Simulation summary

1. gaseous Mo(CO)5(py), name: pentacarbonyl(pyridine)molybdenum: G0W0@ωB97X-D3(BJ)//ωB97X-D3(BJ) (remark: not checked against measurements) IE of occupied level 1, numbered from the top with degenerate levels merged 7.3 eV, IE of occupied level 2, numbered from the top with degenerate levels merged 7.7 eV, IE of occupied level 3, numbered from the top with degenerate levels merged 10.5 eV, IE of occupied level 4, numbered from the top with degenerate levels merged 11.4 eV, IE of occupied level 5, numbered from the top with degenerate levels merged 11.7 eV, IE of occupied level 6, numbered from the top with degenerate levels merged 13.2 eV
2. Si₃H₈* → SiH₃SiH₂SiH₂* + H* on NbSi₂(101̄2), Si-terminated, 7.8 CH₃O nm⁻² precoverage, slab cell with a surface area of 1.53 nm²: rev-vdW-DF2 (remark: this method missed its lab check on clean surfaces' barriers; the barrier may be too high, as the path starts above the reactants' lowest state; the surface itself rearranges; the layer rearranges into a higher form than its reference, and a lower one may exist; it binds differently on the clean surface) change in transition-state energy from the clean surface, with both energies relative to the gas 3.02 eV
3. gaseous IrCp(C2Me2), name: (2-butyne)(cyclopentadienyl)iridium: G0W0@ωB97X-D3(BJ)//ωB97X-D3(BJ) (remark: not checked against measurements) IE of occupied level 13, numbered from the top with degenerate levels merged 14.7 eV, IE of occupied level 14, numbered from the top with degenerate levels merged 16.0 eV, IE of occupied level 15, numbered from the top with degenerate levels merged 17.7 eV, IE of occupied level 16, numbered from the top with degenerate levels merged 18.1 eV, IE of occupied level 17, numbered from the top with degenerate levels merged 21.4 eV, IE of occupied level 18, numbered from the top with degenerate levels merged 22.9 eV
4. cassiterite (tin dioxide), In-for-Sn substitution paired with a N-for-O substitution (InSn–NO), q = +3, S = 1/2, approximately C1 symmetry: DD-PBE0 on HSE06 geometries total indium spin population 0.02 electrons, total nitrogen spin population 0.60 electrons, total oxygen spin population 0.36 electrons, total tin spin population 0.02 electrons
5. Al substituting for Co at the coincidence interface of B20 CoSi(001) with Ti-terminated TiN(111), one impurity atom per 1.15 nm², near-coincidence match of 6:15 surface cells, in-plane rotation 0°, misfit accommodated by straining TiN 1.5% and -2.4%: RPBE (remark: not checked against measurements; an idealized interface, with no sites tried inside the TiN; the interface was relaxed in a higher electronic state) min E_seg vs. substitutional solute in bulk CoSi (E_seg < 0: segregation favored) -1.24 eV
6. amorphous 1:3:2 indium-gallium-zinc oxide, Zn atom (bonded to 4 O; 2.63 Å from the defect) at interstitial H (charge +1; as a hydroxyl; nearest metals Ga at 2.4 Å, Zn at 2.6 Å, In at 3.0 Å, Ga at 3.1 Å and Zn at 3.3 Å): LAK on r²SCAN geometries (remark: such values missed their lab check; a learned potential made the glass) ⁶⁷Zn NMR quadrupolar coupling parameter C_Q 15.0 MHz
7. molybdenum disilicide (#180), C40, [11̄00](112̄1) shear, all other σij = 0: r²SCAN (remark: treated as a metal, though r2SCAN gives it a small gap) lowest zone-center optical phonon frequency at 17.5% shear strain (negative if imaginary) 4.84 THz
8. the gas-phase oxidative addition Rh(MeCp) + CH4 → RhH(MeCp)(CH3): PW6B95-D3(BJ) on a saddle from the learned potential OrbMol-v2 (remark: not checked against measurements; DFT didn't confirm this saddle) electronic energy of the step 1 of 2 transition state on the triplet surface relative to separated reactants 246.8 kJ/mol